Simulation summary

When AlGa4InS3Se3 (Cm, #8) is calculated with r2SCAN+D3(BJ), the density is 4.382 g/cm³, the mean distance to the nearest neighbour is 2.389 Å, the lattice constant a is 19.26 Å, the lattice constant b is 3.702 Å, the lattice constant c is 8.296 Å and the β of the conventional cell is 105.1 °. When Rb2TeBr5Cl (I4mm) is calculated with LDA, the density is 4.402 g/cm³, the mean distance to the nearest neighbour is 2.861 Å, the lattice constant a is 7.346 Å, the lattice constant c is 10.25 Å, the mean distance from Cl to its nearest neighbour is 2.538 Å and the mean distance from Br to its nearest neighbour is 2.677 Å.